Computed values

SrLu2S2H4 [No. 139], +1% axial strain in the [100] direction / r2SCAN0 / computed min. direct gap: 3.634 eV
Cd3IrAu2 [No. 123] / DFT-HSE06 / computed energy gap: 0.00 eV
SrHfPt [No. 129] / HSE12s / atomic volume: 27.5 Å^3/atom
Sr3VAsO8 [No. 160] / DFT-r2SCAN (remark: doubtful) / directional harmonic mean hole mass ⟨1/m_h*⟩⁻¹: 2.291 mₑ
NbAu [No. 51] / PBEsol+DMFT / largest persistent d-electron local moment in the paramagnet: 0.132 Bohr magnetons / highest instantaneous on-site magnetic moment of the d electrons: 1.759 Bohr magnetons / quasiparticle mass enhancement: 1.132
Sc3CoAu2 [No. 123] / DFT-HSE06 / density of electronic states g(E) within roughly 0.2 eV on either side of the Fermi level: 0.520 states/eV per atom / spin polarisation of the electronic states near the Fermi level: 1.24 % / largest atomic spin magnetic moment: 1.772 Bohr magnetons
Pb3SeTe2 [No. 71] / rev-vdW-DF2 / computed energy gap: 0.49 eV
TiNbVBi [No. 139], (100) plane strained biaxially by +0.5% / DFT-PBEsol / lowest zone-center optical phonon frequency (negative if imaginary): 72.58 cm^-1
SrMgLa2 [No. 25] / DFT-PBEsol / atomic volume: 34.7 Å^3/atom
ScGe2 [Cmcm], +2% biaxial strain in the (001) plane, other dimensions held / PET-OMat-S (machine-learned potential) / lowest zone-center optical phonon frequency (negative if imaginary): 75.32 cm^-1
RbKI2O6 [No. 6] / DFT (LDA) / atomic volume: 16.4 Å^3/atom
Na3AlAsP [No. 12] / PET-OMAD-S+D3(BJ) (machine-learned potential) (remark: doubtful: it relaxed to a cell whose proportions differ from the given one's by over 8%) / enthalpy of formation: -0.50 eV/atom
cubic Laves phase SrPd2 [No. 227] / DFT-r2SCAN / total EPC strength λ: 0.138 / electron MFP at 300 K: 23.25 nm
W4Se5STe2 [No. 1] / DFT (LDA) (remark: doubtful: it includes the strain energy of another functional's geometry) / energy of mixing ΔE_mix (reference states: W2S3Te and W2Se3Te, both in space group Cm): 3.917 meV per atom
MgZnO2 [No. 59] / rigid-ion Morse (force field) / atomic volume: 9.3 Å^3/atom
Pt2NiZn [Cmmm] / PET-OMat-S (machine-learned potential) (remark: without LO-TO splitting) / highest phonon wavenumber at q = 0 (without LO–TO splitting): 226 cm^-1